Simulation summary

Compound & Space group & Theory & Result \\
\hline
Zr2Ni3Si4 & Cmce & DFT (PBE) & V/N 13.8 A^3/atom \\
V6Pt7Ga8Al8 & Fm-3m & DFT (PBE) & a 12.19 Å \\